First-principles data

According to rev-vdW-DF2, SiH3SiHSiH3(ads) → SiH3SiH(ads) + SiH3(ads) on Mo3Si(110) with Si termination (remark: not checked against measurements; an adsorbate has partly split) has a surface reaction energy ΔE, each adsorbate in its own cell of -0.82 eV.
According to rev-vdW-DF2//r²SCAN+rVV10, the reaction HfCl4 → HfCl3* + Cl* at a full inhibitor layer of butylphosphonic acid (bound by BuPO3H2 + OH* → PC4H10O3* + H2O; 3.3 per nm²), less one molecule per cell, on a-HfO2 with an OH site density of 6.7 sites/nm² (A = 1.19 nm² per cell) (remark: not checked against measurements; one patch of a glass that a learned potential made) has a reaction energy from the separated reactants to the adsorbed products of -1.59 eV.
At the optB88-vdW//rev-vdW-DF2 level, NH2* → NH* + H* on the Si-terminated NbSi2(10-12) surface (remark: not checked against measurements; the surface itself rearranges) shows a surface reaction energy ΔE, each adsorbate in its own cell of -0.27 eV.
At the rev-vdW-DF2 level, the Ir(CH2CHCH2)3* + H* → Ir(CH2CHCH2)2* + CH3CHCH2* step on the (111) surface of Ir (remark: this method puts whole depositions too far uphill) shows a surface reaction energy ΔE, each adsorbate in its own cell of -2.79 eV.
According to rev-vdW-DF2, the reaction RhCp(CO)2* → RhCp(CO)* + CO* on Al/Rh-terminated RhAl(110) (remark: this method puts whole depositions too far uphill) has a surface reaction energy ΔE, each adsorbate in its own cell of -0.67 eV.
According to HSE06-D3(BJ)//r²SCAN+rVV10, the reaction Cl* + H* → HCl(g) (recombinative desorption) at the two atoms of one dimer (Ge-Cl and Ge-H) on otherwise H-saturated Ge(001)-2×1 with in-plane strain ε∥ = −3.0% (A = 2.41 nm² per surface cell) (remark: not checked against measurements) has an energy of reaction to the separated products of 2.07 eV, a surface reaction energy excluding product desorption of 1.73 eV and a desorption energy of the gaseous product of 0.34 eV.
According to r²SCAN+rVV10//rev-vdW-DF2, the dissociation of adsorbed CH2NC(CH3)NC into adsorbed CHNC(CH3)NC and H on Ni(111) (remark: not checked against measurements) has a surface reaction energy ΔE, each adsorbate in its own cell of -0.24 eV.
According to rev-vdW-DF2//r²SCAN+rVV10, the reaction O-[C4H12NSi]* + Ru(EtCp)2 → O-Ru(EtCp)* + [C4H12NSi]EtCp (Ru(EtCp)2 = bis(ethylcyclopentadienyl)ruthenium) at a full inhibitor layer of bis(dimethylamino)dimethylsilane (bound by SiMe2(NMe2)2 + H* → SiC4H12N* + C2H7N; 0.7 per nm²) on methylated amorphous SiO2 as a model for SiOCH, with 2.8 Si–CH3 nm⁻² and 1.4 OH nm⁻² (A = 1.45 nm² per cell) (remark: not checked against measurements; one patch of a glass that a learned potential made; the slab may have a lower form) has a reaction energy from the separated reactants to the adsorbed products of 2.83 eV and a reaction energy from the separated reactants to the separated products of 3.44 eV.
According to HSE06-D3(BJ)//r²SCAN+rVV10, the reaction Mo(MeCp)(CO)2(NO) → Mo(MeCp)(CO)(NO)* + CO (Mo(MeCp)(CO)2(NO) = dicarbonyl(methylcyclopentadienyl)(nitrosyl)molybdenum) on NH2/NH3-terminated AlN(0001), with NH2 on 3/4 and NH3 on 1/4 of the topmost Al atoms (A = 1.00 nm² per cell) (remark: not checked against measurements; the polar slab has an unscreened field) has a reaction energy from the separated reactants to the adsorbed products of 0.32 eV, a reaction energy from the separated reactants to the separated products of 0.53 eV and a desorption energy of the gaseous by-product of 0.21 eV.
At the RPBE//rev-vdW-DF2 level, the surface reaction CoCl2(ads) + SiH3(ads) → CoCl(ads) + SiH3Cl(ads) on Si-terminated CoSi2(111) (remark: this method puts whole depositions too far uphill) shows a surface reaction energy ΔE, each adsorbate in its own cell of 0.41 eV.
According to RPBE//rev-vdW-DF2, conversion of the ring species cyclo[C(CC)CCHCCHCH]* to cyclo[C(CC)CCCCHCH]* with release of H* onto Ru(10-11) (remark: not checked against measurements) has a surface reaction energy ΔE, each adsorbate in its own cell of 0.33 eV.
According to RPBE//rev-vdW-DF2, Al(CH3)2BrCl* → Al(CH3)2Cl* + Br* on Al/Sc-terminated Al3Sc(111) (remark: this method puts whole depositions too far uphill) has a surface reaction energy ΔE, each adsorbate in its own cell of -0.31 eV.
According to r²SCAN+rVV10, the reaction [C5H7O2]* + HfCpCl3 → Cl* + [C5H7O2]Hf(C5H5)Cl2* (HfCpCl3 = trichloro(cyclopentadienyl)hafnium) at a full inhibitor layer of acetylacetone (enol) (bound by Hacac → C5H7O2* + ½ H2; 2.7 per nm²) on clean copper (111) surface (A = 1.48 nm² per cell) (remark: not checked against measurements; a product has no bond to the surface, and might desorb) has a reaction energy from the separated reactants to the adsorbed products of -2.02 eV.
According to rev-vdW-DF2//r²SCAN+rVV10, the reaction [C4H9S]* + Ru(dmbd)(CO)3 → [C4H9S]Ru(dmbd)(CO)2* + CO (Ru(dmbd)(CO)3 = tricarbonyl(2,3-dimethylbutadiene)ruthenium) at a full inhibitor layer of butanethiol (bound by BuSH → C4H9S* + ½ H2; 5.6 per nm²), less one molecule per cell, on clean TiN(100) surface (A = 1.78 nm² per cell) (remark: not checked against measurements; a spectator ligand has slipped on or left its metal; the reference layer relaxed to a lower form) has a reaction energy from the separated reactants to the adsorbed products of 2.27 eV.
According to r²SCAN+rVV10//rev-vdW-DF2, the reaction MoOI2* → MoI2* + O* on Mo(110) (remark: this method puts whole depositions too far uphill; a bond is so stretched that an adsorbate may be little more than its pieces) has a surface reaction energy ΔE, each adsorbate in its own cell of -0.52 eV.
At the RPBE//rev-vdW-DF2 level, scission of AlH2F* into AlHF* and H* on γ-TiAl(110) terminated by Al (remark: this method puts whole depositions too far uphill; a bond is so stretched that an adsorbate may be little more than its pieces) shows a surface reaction energy ΔE, each adsorbate in its own cell of -0.31 eV.
At the optB88-vdW//rev-vdW-DF2 level, the RhHCl2* + H* → RhCl2* + H2* step on the (111) surface of Rh (remark: this method puts whole depositions too far uphill) shows a surface reaction energy ΔE, each adsorbate in its own cell of 0.39 eV.
According to r²SCAN+rVV10, the reaction [C2H5O]* + HfCl4 → Cl* + [C2H5O]HfCl3 at a full inhibitor layer of ethanol (bound by EtOH → C2H5O* + ½ H2; 6.7 per nm²), less one molecule per cell, on bare W(110) (1.48 nm² cell) (remark: not checked against measurements; the reference layer relaxed to a lower form) has a reaction energy from the separated reactants to the adsorbed products of -1.13 eV.
According to optB88-vdW//rev-vdW-DF2, the surface reaction TiF4(ads) + AlI3(ads) → AlFI3(ads) + TiF3(ads) on Al-terminated Al3Ti(110) (remark: this method puts whole depositions too far uphill) has a surface reaction energy ΔE, each adsorbate in its own cell of 1.19 eV.
At the rev-vdW-DF2//r²SCAN+rVV10 level, the reaction [C5H6N]* + Ru(tmm)(CO)3 → [C5H6N]Ru(tmm)(CO)2* + CO (Ru(tmm)(CO)3 = tricarbonyl(trimethylenemethane)ruthenium) at a full inhibitor layer of pyridine (bound by pyridine + H* → C5H6N*; 1.4 per nm²), less one molecule per cell, on a-TiO2 with an OH site density of 4.1 sites/nm² (A = 1.46 nm² per cell) (remark: not checked against measurements; a product has no bond to the surface, and might desorb; one patch of a glass that a learned potential made) shows a reaction energy from the separated reactants to the adsorbed products of 1.27 eV and a reaction energy from the separated reactants to the separated products of 1.48 eV.
At the r²SCAN+rVV10 level, the reaction Si (second layer) + Ge (top layer) → Si (top layer) + Ge (second layer) (direct exchange between the top two layers; the two bonded atoms swap places directly, with no adatom or vacancy to help) on 2×1-reconstructed clean Ge(001) (A = 2.56 nm² per surface cell) (remark: not checked against measurements) shows a reaction energy of 0.31 eV and an energy of reaction to the product, lowest-energy site found of 0.18 eV.
According to rev-vdW-DF2, the fragmentation of adsorbed SiHCH3 into CH3 and SiH adspecies on Si-terminated t-MoSi2(112) (remark: not checked against measurements; the surface itself rearranges) has a surface reaction energy ΔE, each adsorbate in its own cell of -0.26 eV.
At the HSE06-D3(BJ)//r²SCAN+rVV10 level, the reaction O-SiMe3* + Al2Me6 → O-Al2Me5* + SiMe4 (inhibitor's displacement; following O-H* + SiMe3(NMe2) → O-SiMe3* + HNMe2; the grafted Si is bonded to one O of the surface) on hydroxylated α-Al2O3(0001) with 15.3 bridging OH/nm² (A = 1.37 nm² per surface cell) (remark: not checked against measurements; other bonds change too) shows a reaction energy from separated reactants to separated products of -0.75 eV, an energy of reaction from isolated reactants to adsorbed products, before any product desorbs of -1.43 eV and a desorption energy of the gaseous product of 0.68 eV.
According to r²SCAN+rVV10//rev-vdW-DF2, the dissociation of adsorbed CH2OH to adsorbed CH2 and OH on N-terminated ε-TaN(10-11) (remark: not checked against measurements) has a surface reaction energy ΔE, each adsorbate in its own cell of -2.26 eV.